crystal & case & functional & remark & solute contribution to the specific grain boundary resistance [fΩ m²] & specific resistance [fΩ m²] & mean electron reflection probability [%] & area-normalised Landauer conductance, G/A [×10¹⁵ S/m²] \\
\hline
Mo at the Σ11 (113)[1$\bar{1}$0] symmetric tilt grain boundary in fcc Rh & on Rh sites, solute coverage 8.35 atoms/nm² & PBEsol + Landauer transport & the same calculation in r2SCAN missed its lab check on pure metals' clean boundaries; the solute hardly binds there; the solute's site lies off the boundary plane; may not be converged & 0.288 & 0.489 & 53.4 & 1.092 \\
Ti at the Σ11 (332)[1$\bar{1}$0] symmetric tilt grain boundary in fcc Al & on Al sites, solute coverage 0.89 atoms/nm² & r2SCAN + Landauer transport & this method missed its lab check on pure metals' clean boundaries; may not be converged & 0.090 & 0.457 & 38.8 & 0.8503 \\
Al at the Σ19 (331)[1-10] symmetric tilt grain boundary in fcc Cu & substituting for Cu, 3.59 solute atoms per nm² & PBEsol + Landauer transport & the same calculation in r2SCAN missed its lab check on pure metals' clean boundaries; may not be converged & 0.074 & 0.326 & 27.4 & 0.8396 \\
Ti at the grain boundary of a Σ7 (321)[$\bar{1}$11] symmetric tilt bicrystal of fcc Ir & on Ir sites, solute coverage 3.62 atoms/nm² & PBEsol + Landauer transport & the same calculation in r2SCAN missed its lab check on pure metals' clean boundaries; the solute hardly binds there; the solute's site lies off the boundary plane; may not be converged & 0.116 & 0.840 & 62.9 & 0.7486 \\
interstitial B at the Σ5 (310)[001] symmetric tilt grain boundary in θ-CuAl2 & solute coverage of 2.2 nm⁻² & r2SCAN + Landauer transport & this method missed its lab check on pure metals' clean boundaries; may include another fault beside the boundary; may not be converged & 0.192 & 0.694 & 39.1 & 0.5630 \\
Ag at a (11$\bar{2}$1)[1$\bar{1}$00] STGB in hcp Ru & on Ru sites, solute coverage 4.77 atoms/nm² & PBEsol + Landauer transport & the same calculation in r2SCAN missed its lab check on pure metals' clean boundaries; may not be converged & 0.305 & 0.702 & 52.4 & 0.7453 \\
Sn at the Σ5 symmetric tilt GB in bcc W with boundary plane (310) and tilt axis [001] & on W sites, solute coverage 6.3 atoms/nm² & r2SCAN + Landauer transport & this method missed its lab check on pure metals' clean boundaries; the solute changed the boundary's structure; may not be converged & 1.87 & 3.00 & 72.3 & 0.2409 \\